crystal	space group	system	theory	remark	WF [eV]
TiAuAl	P-6m2	(11-20) surface, 8.7 Å film	r²SCAN	-	4.60
As2Se3 (arsenic triselenide)	-	Br dopant on a Se site (3-fold site) in a sheet, site fraction 1/27	r²SCAN	doubtful	4.48
Mg-Bi compound Mg5Bi	P-62m	(10-10) face, 14.4 Å thick	AM05	-	2.92
(11-20) Zr4GeC2As surface	P-6m2	8.4 Å thick	PBEsol	-	3.57